{"compound": "MoTc2Si", "space_group": "P4/mmm", "system": "spin-orbit: if heavy", "method": "linear response in r²SCAN", "λep (r2SCAN, with any SOC correction)": 0.47}
{"compound": "orthorhombic NiGe", "space_group": "Pnma", "method": "linear response in r²SCAN", "λep (r2SCAN, with any SOC correction)": 0.22}
{"compound": "Sc3ZnO", "space_group": "Pm-3m", "system": "spin-orbit: if heavy", "method": "linear response in r²SCAN", "λep (r2SCAN, with any SOC correction)": 0.20}
{"compound": "BaRu2Ge2", "space_group": "I4/mmm", "system": "spin-orbit: if heavy", "method": "linear response in r²SCAN", "λep (r2SCAN, with any SOC correction)": 0.23}